{"compound": "free-standing (211) slab of antipolar orthorhombic (Pbca) Hf0.5Zr0.5O2 with 5 cation layers", "system": "indices based on a 10.0 × 5.2 × 5.1 Å unit cell, layered Hf/Zr ordering, 3 adsorbed HF per face, 90 Å² surface cell", "method": "r2SCAN+rVV10", "remark": "not checked against measurements; sensitive to the arrangement of H", "avg. bond length (cation layer no. 1 from the higher-vacuum-level surface) [angstrom]": 2.126, "avg. bond length (cation layer no. 2 from the higher-vacuum-level surface) [angstrom]": 2.140, "avg. bond length (cation layer no. 3 from the higher-vacuum-level surface) [angstrom]": 2.141, "avg. bond length (cation layer no. 4 from the higher-vacuum-level surface) [angstrom]": 2.143, "avg. bond length (cation layer no. 5 from the higher-vacuum-level surface) [angstrom]": 2.136}